Computed values

1. Li4CaCdSi2 (space group R-3m): PBEsol bulk modulus K 44 GPa
2. cubic Hf3TiN4 (space group Pm-3m, cubic): MACE-MPA-0 (machine-learned potential) bulk modulus K 280 GPa